First-principles data

A surface Ru atom (bonded to O and 9 Ru; 1.1 Å below the surface's top heavy atom; one of 12 alike) of Ru(0001) slab with an ordered (2×2) overlayer of O adatoms in threefold hcp positions (¼ monolayer) was studied in RPBE ΔSCF on r2SCAN+rVV10 geometries, where its Ru 3d5/2 core-level binding energy (CLBE, Fermi-level reference, aligned to one measured peak) equals 280.07 eV and its Ru 3d5/2 CLS relative to the substrate component equals 0.08 eV.

Within RPBE ΔSCF on r2SCAN+rVV10 geometries, a surface Ru atom (bonded to H, 6 Al and 4 Ru; 0.1 Å above the adsorbate-free surface's top heavy atom) beside reacted AlHMe2 (split into C2H6Al (on Ru) and H (on Ru)) on pristine RuAl (110) facet (adsorption density 1.00 nm⁻²) (remark: its lab check passed, but had no case like this; its calibration, in a metal, may not carry over; other products may be lower) is found to have a Ru 3d5/2 core-level binding energy (CLBE, Fermi-level reference, aligned to one measured peak) of 278.64 eV.